{"compound": "MoMgO₄", "space_group": "I4₁/amd, #141", "method": "r2SCAN meta-GGA", "theoretical density [g/cm^3]": 4.076, "mean distance to the closest neighbouring atom [Å]": 1.811, "unit-cell parameter a [Å]": 6.725, "lattice parameter c [Å]": 6.639, "mean distance between the magnesium site and the 8 closest atoms [Å]": 2.353}
{"compound": "Cs₂SeCl₄Br₂", "space_group": "I4/mmm, #139", "method": "r2SCAN meta-GGA", "theoretical density [g/cm^3]": 3.636, "mean distance to the closest neighbouring atom [Å]": 2.752, "unit-cell parameter a [Å]": 7.570, "lattice parameter c [Å]": 10.30, "mean distance between the selenium site and the 6 closest atoms [Å]": 2.482}
{"compound": "MnFeSrSi₂", "space_group": "I4̄m2, #119", "method": "GGA-PBEsol", "theoretical density [g/cm^3]": 5.122, "mean distance to the closest neighbouring atom [Å]": 2.478, "average distance between Mn and its 4 nearest neighbours [Å]": 2.313}
{"compound": "Sn₂Ge₂Te₅Se₃", "space_group": "P1, #1", "method": "GGA-PBEsol", "theoretical density [g/cm^3]": 5.449, "mean distance to the closest neighbouring atom [Å]": 2.513, "unit-cell parameter a [Å]": 5.909, "cell length b [Å]": 5.982, "lattice parameter c [Å]": 10.85, "average distance between Se and its 2 nearest neighbours [Å]": 2.487}
{"compound": "SrBa₂As₂", "space_group": "P3̄m1, #164", "method": "r2SCAN meta-GGA", "theoretical density [g/cm^3]": 4.646, "mean distance to the closest neighbouring atom [Å]": 3.277, "unit-cell parameter a [Å]": 5.459, "lattice parameter c [Å]": 7.092, "mean distance between the arsenic site and the 8 closest atoms [Å]": 3.400}
{"compound": "NbNi2", "space_group": "Immm", "method": "r2SCAN meta-GGA", "theoretical density [g/cm^3]": 9.063, "mean distance to the closest neighbouring atom [Å]": 2.571, "unit-cell parameter a [Å]": 2.804, "cell length b [Å]": 3.488, "lattice parameter c [Å]": 7.878, "mean distance between the nickel site and the 12 closest atoms [Å]": 2.632}
{"compound": "B1 BaTe", "system": "ε_biax = -1.5% in the (110) plane", "method": "GGA-PBEsol", "theoretical density [g/cm^3]": 5.343, "mean distance to the closest neighbouring atom [Å]": 3.422, "shortest Ba–neighbor distance in the first coordination shell [Å]": 3.422, "longest Ba–neighbour distance in the first coordination sphere [Å]": 3.469, "strain perpendicular to the (110) plane [%]": 1.161, "measured": "unstrained BaTe (Fm-3m): density = 5.13 g/cm³ (298 K)"}
{"compound": "Cd2Zn3S4Se", "space_group": "I-4m2", "method": "r2SCAN meta-GGA", "theoretical density [g/cm^3]": 4.671, "mean distance to the closest neighbouring atom [Å]": 2.417, "unit-cell parameter a [Å]": 3.958, "lattice parameter c [Å]": 28.52, "mean distance between the cadmium site and the 4 closest atoms [Å]": 2.572}
{"compound": "AlIn₂PSb₂", "space_group": "P3m1, #156", "method": "r2SCAN meta-GGA", "theoretical density [g/cm^3]": 4.909, "mean distance to the closest neighbouring atom [Å]": 2.598, "unit-cell parameter a [Å]": 4.393, "lattice parameter c [Å]": 10.75, "mean distance between the phosphorus site and the 4 closest atoms [Å]": 2.579}
{"compound": "AlSb", "space_group": "P6₃/mmc, #194", "method": "r2SCAN meta-GGA", "theoretical density [g/cm^3]": 5.288, "mean distance to the closest neighbouring atom [Å]": 2.862, "unit-cell parameter a [Å]": 4.138, "lattice parameter c [Å]": 6.299, "shortest interatomic distance involving Al [Å]": 2.862, "measured": "AlSb (cubic, F-43m): density = 4.26 g/cm³ (298 K)"}
{"compound": "AlNaO₂", "space_group": "P6₃/mmc, #194", "method": "GGA-PBEsol", "theoretical density [g/cm^3]": 3.037, "mean distance to the closest neighbouring atom [Å]": 1.977, "unit-cell parameter a [Å]": 2.908, "lattice parameter c [Å]": 12.24, "mean distance between the sodium site and the 2 closest atoms [Å]": 2.087, "measured": "AlNaO2 (orthorhombic, Pna21): density = 2.754 g/cm³"}
{"compound": "In₃N₂As", "space_group": "P6₃mc, #186", "method": "r2SCAN meta-GGA", "theoretical density [g/cm^3]": 6.427, "mean distance to the closest neighbouring atom [Å]": 2.241, "unit-cell parameter a [Å]": 3.754, "lattice parameter c [Å]": 18.95, "first-shell ⟨d⟩ at the In site [Å]": 2.225}